DFT results

ZrAg2F7 (C2/c) | PBE0 | formation energy from the elements -2.51 eV atom⁻¹
Ge2S3 (C2/m) | r2SCAN+rVV10 | formation energy from the elements -0.30 eV atom⁻¹
LiSc3S4 (Cmmm) | r²SCAN | formation energy from the elements -2.09 eV atom⁻¹
chalcopyrite copper indium diselenide (I-42d) | r²SCAN | formation energy from the elements -0.56 eV atom⁻¹ [experiment: formation enthalpy -200 kJ/mol]
Ca2BiO4 (Pbam) | r2SCAN+rVV10 | formation energy from the elements -2.39 eV atom⁻¹
CuPd4Fe3 (P4/mmm) | r²SCAN | formation energy from the elements -0.12 eV atom⁻¹
NaGaP (C2/m) | HSE | formation energy from the elements -0.46 eV atom⁻¹
TlCuPSe3 (P21/c) | r2SCAN+rVV10 | formation energy from the elements -0.30 eV atom⁻¹
Ni2La3Ge2 (Immm) | GGA-PBEsol | formation energy from the elements -0.65 eV atom⁻¹
Mn2PbCl6 (P-31m) | r2SCAN+U+rVV10 | formation energy from the elements -1.53 eV atom⁻¹
NbSmB4 (P6/mmm) | r²SCAN | formation energy from the elements -0.73 eV atom⁻¹
BiPd5As (P4/mmm) | r²SCAN | formation energy from the elements -0.33 eV atom⁻¹
ordered CdTe0.25Se0.5S0.25 (I-42m) | r2SCAN+rVV10 | formation energy from the elements -0.68 eV atom⁻¹
PbFCl-type NdSeF | r2SCAN+D4 | formation energy from the elements -3.26 eV atom⁻¹
Ag2CdZn3Ga2Se8 (P1) | r²SCAN | formation energy from the elements -0.68 eV atom⁻¹
Na4GeO4 (sodium orthogermanate) (P-1) | r²SCAN | formation energy from the elements -1.87 eV atom⁻¹
FeMn3Ge2 (Amm2) | r²SCAN | formation energy from the elements -0.09 eV atom⁻¹
β-MnO2 (P42/mnm) | r2SCAN+U | formation energy from the elements -1.84 eV atom⁻¹ [experiment: formation enthalpy -520 kJ/mol, or -1.796 eV/atom (β, 298.15 K)]
In8Co (P4/nbm) | r²SCAN | formation energy from the elements 0.05 eV atom⁻¹
Pd3Cd2O8 (C2/m) | r2SCAN+U | formation energy from the elements -0.86 eV atom⁻¹
BaCu4O4 (P4/nbm) | r²SCAN | formation energy from the elements -1.11 eV atom⁻¹
InSc2Te (R-3m) | r²SCAN | formation energy from the elements -0.82 eV atom⁻¹
Zr4CN3 (R-3m) | r²SCAN | formation energy from the elements -1.73 eV atom⁻¹
Sr2ZnAl3 (Cm) | r²SCAN | formation energy from the elements -0.29 eV atom⁻¹